- RuSi2 (Fm-3m): GGA-PBEsol density of electronic states g(E) within roughly 0.2 eV on either side of the Fermi level 0.755 states/eV per atom, mean Fermi speed 5.634 10⁵ m/s
- WIr3 (Pm-3m, no. 221): GGA-PBEsol density of electronic states g(E) within roughly 0.2 eV on either side of the Fermi level 0.678 states/eV per atom, mean Fermi speed 4.717 10⁵ m/s
- MoSiC2 (R3m, no. 160), +2.4% (10-10) biaxial strain, out-of-plane dimension fixed: GGA-PBE density of electronic states g(E) within roughly 0.2 eV on either side of the Fermi level 0.409 states/eV per atom, mean Fermi speed 2.907 10⁵ m/s, elastic strain energy 19.98 meV atom⁻¹, average in-plane stress (σxx + σyy)/2 (tensile > 0) 10.87 GPa
- NbPC (R-3m): LDA density of electronic states g(E) within roughly 0.2 eV on either side of the Fermi level 0.523 states/eV per atom
- Pt4FeAl3 (P3m1): GGA-PBEsol density of electronic states g(E) within roughly 0.2 eV on either side of the Fermi level 0.529 states/eV per atom, spin polarization near EF -16.72 %, largest atomic spin magnetic moment 2.378 Bohr magnetons
- ζ′-Au5Sn, +1.5% (0001) biaxial strain: LAK density of electronic states g(E) within roughly 0.2 eV on either side of the Fermi level 0.287 states/eV per atom
- In2AlAs2Bi (P3m1), at 3 GPa: GGA-PBEsol density of electronic states g(E) within roughly 0.2 eV on either side of the Fermi level 0.142 states/eV per atom
- HfTi3 (Imm2, no. 44), +2.4% strain along the [100] axis, no transverse cell relaxation: r²SCAN density of electronic states g(E) within roughly 0.2 eV on either side of the Fermi level 0.935 states/eV per atom, mean Fermi speed 3.001 10⁵ m/s